Calculated properties

DFT (r2SCAN) run on B2 RuAl finished: density of states within about 0.2 eV of the Fermi level = 0.746 states/eV per atom, mean Fermi velocity = 5.870 10⁵ m/s, Drude plasma energy (mean over directions) = 8.041 eV, resistivity times mean free path, ρλ (mean over directions) = 5.541 10⁻¹⁶ Ω m²
DFT (LDA) run on tetragonal zinc tin sulfide ZnSnS2 (space group P4mm, #99), in the CdSnS2 lattice finished: density of states within about 0.2 eV of the Fermi level = 0.264 states/eV per atom, mean Fermi velocity = 4.535 10⁵ m/s